Calculated properties

Task: estimate the transition-state theory on rev-vdW-DF2//r2SCAN+rVV10 result for the etch step (*Ge)3Ge(OH) + H2O(g) + NH3(g) → (*Ge)2Ge(OH)2 + *GeH + NH3(g) (H2O breaking the Ge-Ge back bond, with NH3 as the proton's relay) on Ge(111) with a single hydrogen atom chemisorbed on each first-layer germanium atom (computational cell spanning 1.25 nm² in the surface plane) (remark: r2SCAN+rVV10 missed its lab check on barriers).
Answer: log₁₀[k(25 °C)/s⁻¹] for reaction from the adsorbed complex -26.8, log₁₀[k(250 °C)/s⁻¹] for reaction from the adsorbed complex -10.5 and log₁₀[k(600 °C)/s⁻¹] for reaction from the adsorbed complex -1.7